Simulation summary

Calculations on Sc5ZnSb3 (P63/mcm) with r2SCAN+rVV10 yield a largest site-resolved magnetic moment of 0.48 μ_B, a saturation magnetic polarisation Js of 0.16 T, a magnitude of the spin polarization at the Fermi level of 10 % and a ferromagnetic stabilization energy relative to the lowest competing magnetic order of 9 meV per magnetic atom. With DFT-r2SCAN, we obtain for AmF2 (Pnma) a largest site-resolved magnetic moment of 6.24 μ_B, a saturation magnetic polarisation Js of 0.00 T and a ferromagnetic stabilization energy relative to the lowest competing magnetic order of -4 meV per magnetic atom. With r2SCAN+rVV10, we obtain for GdIn17Se9S9 (No. 156) (remark: the magnetic order is undecided) a largest site-resolved magnetic moment of 6.96 μ_B, a saturation magnetic polarisation Js of 0.07 T and a ferromagnetic stabilization energy relative to the lowest competing magnetic order of 0.0 meV per magnetic atom. Calculations on Mn4Si7 (P-4c2) with DFT-r2SCAN yield a largest site-resolved magnetic moment of 0.67 μ_B and a saturation magnetic polarisation Js of 0.00 T. With DFT-r2SCAN, we obtain for FeBeAl (No. 5) a largest site-resolved magnetic moment of 2.01 μ_B, a saturation magnetic polarisation Js of 0.00 T and a magnitude of the spin polarization at the Fermi level of 0.00 %. Calculations on CoPt2 (No. 164) with DFT-r2SCAN yield a largest site-resolved magnetic moment of 2.19 μ_B, a saturation magnetic polarisation Js of 0.00 T, a magnitude of the spin polarization at the Fermi level of 0.00 % and a ferromagnetic stabilization energy relative to the lowest competing magnetic order of -21 meV per magnetic atom. With r2SCAN+U, we obtain for FeAlB2As4O16 (No. 82) (remark: the magnetic order is undecided) a largest site-resolved magnetic moment of 3.83 μ_B, a saturation magnetic polarisation Js of 0.18 T and a ferromagnetic stabilization energy relative to the lowest competing magnetic order of -0.1 meV per magnetic atom. Calculations on Ni8PdCu (No. 83) with r2SCAN+rVV10 yield a largest site-resolved magnetic moment of 0.81 μ_B, a saturation magnetic polarisation Js of 0.64 T, a magnitude of the spin polarization at the Fermi level of 71 % and a ferromagnetic stabilization energy relative to the lowest competing magnetic order of 54 meV per magnetic atom. With DFT-r2SCAN, we obtain for CeYSb2 (No. 166) (remark: the magnetic order is undecided) a largest site-resolved magnetic moment of 1.02 μ_B, a saturation magnetic polarisation Js of 0.00 T and a magnitude of the spin polarization at the Fermi level of 0.00 %. Calculations on Ca2La2Re2O9 (No. 150) with DFT-HSE06 yield a largest site-resolved magnetic moment of 1.07 μ_B and a saturation magnetic polarisation Js of 0.00 T. With r2SCAN+rVV10, we obtain for BiMnSbSeS3 (No. 36) a largest site-resolved magnetic moment of 4.27 μ_B, a saturation magnetic polarisation Js of 0.00 T and a ferromagnetic stabilization energy relative to the lowest competing magnetic order of -16 meV per magnetic atom. Calculations on SrLaCuTiO6 (No. 13) with DFT-r2SCAN yield a largest site-resolved magnetic moment of 0.68 μ_B, a saturation magnetic polarisation Js of 0.00 T, a magnitude of the spin polarization at the Fermi level of 0.00 % and a ferromagnetic stabilization energy relative to the lowest competing magnetic order of -50 meV per magnetic atom. Calculations on Z-phase CrTaN (P4/nmm) with DFT-r2SCAN yield a largest site-resolved magnetic moment of 0.93 μ_B, a saturation magnetic polarisation Js of 0.00 T, a magnitude of the spin polarization at the Fermi level of 0.00 % and a ferromagnetic stabilization energy relative to the lowest competing magnetic order of -15 meV per magnetic atom. Calculations on AlV2O4 (No. 166) with DFT-r2SCAN (remark: the magnetic order is undecided) yield a largest site-resolved magnetic moment of 1.80 μ_B, a saturation magnetic polarisation Js of 0.00 T and a magnitude of the spin polarization at the Fermi level of 66 %. With DFT-r2SCAN, we obtain for CuAl3O6 (No. 33) a largest site-resolved magnetic moment of 1.03 μ_B, a saturation magnetic polarisation Js of 0.00 T and a ferromagnetic stabilization energy relative to the lowest competing magnetic order of -4 meV per magnetic atom. Calculations on Ti7WSnO (C2221) with DFT-r2SCAN yield a largest site-resolved magnetic moment of 0.39 μ_B, a saturation magnetic polarisation Js of 0.00 T, a magnitude of the spin polarization at the Fermi level of 0.00 % and a ferromagnetic stabilization energy relative to the lowest competing magnetic order of -4.6 meV per magnetic atom. Calculations on SrLa2Cu2O6 (I4/mmm) with DFT-r2SCAN yield a largest site-resolved magnetic moment of 0.49 μ_B, a saturation magnetic polarisation Js of 0.00 T and a ferromagnetic stabilization energy relative to the lowest competing magnetic order of -72 meV per magnetic atom. Calculations on GdAl7Nb8O32 (No. 6) with DFT-r2SCAN (remark: the magnetic order is undecided) yield a largest site-resolved magnetic moment of 6.75 μ_B, a saturation magnetic polarisation Js of 0.14 T and a ferromagnetic stabilization energy relative to the lowest competing magnetic order of 0.0 meV per magnetic atom. With DFT-r2SCAN, we obtain for MgCr4Pd5Pt2 (No. 123) a largest site-resolved magnetic moment of 3.18 μ_B, a saturation magnetic polarisation Js of 0.00 T, a magnitude of the spin polarization at the Fermi level of 0.00 % and a ferromagnetic stabilization energy relative to the lowest competing magnetic order of -348 meV per magnetic atom. With DFT-r2SCAN, we obtain for Sc6Ti6Ta4C15 (Im-3m) (remark: the magnetic order is undecided) a largest site-resolved magnetic moment of 0.02 μ_B, a saturation magnetic polarisation Js of 0.03 T and a magnitude of the spin polarization at the Fermi level of 24 %. With DFT-r2SCAN, we obtain for Ca2Sc2InO2 (I4/mmm) a largest site-resolved magnetic moment of 0.24 μ_B, a saturation magnetic polarisation Js of 0.16 T and a magnitude of the spin polarization at the Fermi level of 24 %. Calculations on Sc2Co21B6 (No. 225) with DFT-r2SCAN yield a largest site-resolved magnetic moment of 2.13 μ_B, a saturation magnetic polarisation Js of 1.16 T, a magnitude of the spin polarization at the Fermi level of 57 % and a ferromagnetic stabilization energy relative to the lowest competing magnetic order of 25 meV per magnetic atom. Calculations on SrSc3Mg2 (No. 187) with r2SCAN+rVV10 yield a largest site-resolved magnetic moment of 0.40 μ_B, a saturation magnetic polarisation Js of 0.00 T, a magnitude of the spin polarization at the Fermi level of 0.00 % and a ferromagnetic stabilization energy relative to the lowest competing magnetic order of -18.7 meV per magnetic atom. With DFT-r2SCAN, we obtain for Ca8Pa7TeF48 (No. 107) (remark: the magnetic order is undecided) a largest site-resolved magnetic moment of 0.82 μ_B and a saturation magnetic polarisation Js of 0.06 T. Calculations on CrTiO3 (No. 2) with r2SCAN+U yield a largest site-resolved magnetic moment of 2.46 μ_B, a saturation magnetic polarisation Js of 0.00 T and a ferromagnetic stabilization energy relative to the lowest competing magnetic order of -6 meV per magnetic atom. Calculations on Mn5Si (No. 12) with DFT-r2SCAN yield a largest site-resolved magnetic moment of 3.54 μ_B, a saturation magnetic polarisation Js of 0.00 T and a magnitude of the spin polarization at the Fermi level of 0.00 %. With r2SCAN+rVV10, we obtain for CsGa2RuO6 (No. 63) a largest site-resolved magnetic moment of 1.60 μ_B, a saturation magnetic polarisation Js of 0.00 T and a ferromagnetic stabilization energy relative to the lowest competing magnetic order of -73 meV per magnetic atom. Calculations on CaFe2Ni3 (No. 191) with DFT-PBEsol yield a largest site-resolved magnetic moment of 2.65 μ_B, a saturation magnetic polarisation Js of 0.99 T, a magnitude of the spin polarization at the Fermi level of 53 % and a ferromagnetic stabilization energy relative to the lowest competing magnetic order of 42 meV per magnetic atom. With DFT-r2SCAN, we obtain for V6O13 (No. 12) (remark: the magnetic order is undecided) a largest site-resolved magnetic moment of 0.75 μ_B, a saturation magnetic polarisation Js of 0.22 T, a magnitude of the spin polarization at the Fermi level of 100 % and a ferromagnetic stabilization energy relative to the lowest competing magnetic order of 1 meV per magnetic atom. Calculations on LiSr15(O2)16 (No. 8) with r2SCAN0 (remark: the magnetic order is undecided) yield a largest site-resolved magnetic moment of 0.24 μ_B and a saturation magnetic polarisation Js of 0.02 T. Calculations on NdMn6Ge6 (No. 191) with DFT-r2SCAN (remark: 4f moments left out; the magnetic order is undecided) yield a largest site-resolved magnetic moment of 2.51 μ_B, a saturation magnetic polarisation Js of 0.00 T, a magnitude of the spin polarization at the Fermi level of 0.00 % and a ferromagnetic stabilization energy relative to the lowest competing magnetic order of -14 meV per magnetic atom. Calculations on Sc2Nb2F13 (P-1) with DFT-r2SCAN (remark: the magnetic order is undecided) yield a largest site-resolved magnetic moment of 0.77 μ_B, a saturation magnetic polarisation Js of 0.15 T and a ferromagnetic stabilization energy relative to the lowest competing magnetic order of 0.0 meV per magnetic atom.